Simulation summary

Compound, Case, Theory, Remark, Base-10 logarithm of the reverse rate constant (s⁻¹) including zero-point energy at 125 °C, Base-10 logarithm of the reverse rate constant (s⁻¹) including zero-point energy at 400 °C
near-interface oxygen vacancy in a-SiO2/a-InGaZnO4, "6.4 Å into the amorphous InGaZnO4 from interface 1, total charge +2, reaction: H in the O vacancy + H on a nearby anion → the vacancy + H2", HISS + transition-state theory with a kT/h prefactor, one path at one site in one model; not checked against measurements, 7.5, 10.0
a Si dangling bond (backed by two C and one N) near the interface of nitrided SiO2 on 4H-SiC(11-20), "0.6 Å into the 4H-SiC from interface 1, total charge 0, reaction: Si• + HF → Si-F + H", RPBE + transition-state theory with a kT/h prefactor, one path at one site in one model; the products have a lower arrangement; not checked against measurements, 1.2, 6.2